DFT results

When Ti2NbVN4 (R3m) (+3% biaxial strain in the (10-10) plane) is calculated with BLYP, the average DOS within approximately ±0.2 eV of the Fermi level is 0.569 states/eV per atom.
We ran DFT (PBE) on ScZn2Te3F (P-6m2) (remark: doubtful) and found that its average DOS within approximately ±0.2 eV of the Fermi level is 0.139 states/eV per atom.